Na$_{2}$ScAsS$_{4}$ [P2/m] / MACE-MPA-0 (machine-learned potential) / V/N: 20.6 Å3/atom
AuMg4 [I4/mmm] / r2SCAN+SOC / N(E) within ~0.2 eV of E$_{F}$: 0.327 states/eV per atom
SnSi6C [P-42m], +2.4% biaxial strain in the (001) plane / DFT-r2SCAN / unit-cell edge length a: 5.469 angstrom / lattice parameter c: 5.123 angstrom / crystallographic density D$_{x}$: 3.242 g cm⁻³ / ⟨d$_{NN}$⟩: 2.185 angstrom / shortest Sn–neighbor distance in the first coordination shell: 2.523 angstrom / longest Sn bond length in the first coordination shell: 2.523 angstrom
BaSrIn2N2 [Imma] / DFT-PBEsol / longitudinal wave speed c$_{L}$ in a polycrystal: 4.038 km s⁻¹ / polycrystalline shear wave velocity: 2.263 km s⁻¹ / θ$_{D}$^el: 268.8 K